{"compound": "monoclinic HfO2", "space_group": "P21/c", "system": "Ba on Hf's site next to S on O's site, charge -1, spin 1/2, on the O site with 3 Hf at a mean 2.08 Å, about C1 symmetry, nucleus: Hf with 7 O at 2.05 to 2.29 Å, 3.39 Å from the atom with the most spin", "method": "r2SCAN on HSE06 geometries", "remark": "this charge is never the stable one; the isotropic part lacks core polarization", "¹⁷⁷Hf isotropic hyperfine parameter a_iso [MHz]": -9.67, "axial part (A∥ − A_iso)/2 of the ¹⁷⁷Hf hyperfine tensor [MHz]": -0.36}
{"compound": "HfZrO4", "space_group": "Pc", "system": "C on O's site next to Mg on Hf's site, polar orthorhombic phase, Hf and Zr in alternate (001) planes, charge -1, spin 1/2, on the O site with 2 Hf and 1 Zr at a mean 2.11 Å, about C1 symmetry, nucleus: Hf with 6 O at 2.10 to 2.38 Å and 1 C at 2.21 Å, 2.21 Å from the atom with the most spin", "method": "r2SCAN on HSE06 geometries", "remark": "the isotropic part lacks core polarization", "¹⁷⁷Hf isotropic hyperfine parameter a_iso [MHz]": 101, "axial part (A∥ − A_iso)/2 of the ¹⁷⁷Hf hyperfine tensor [MHz]": 8.26}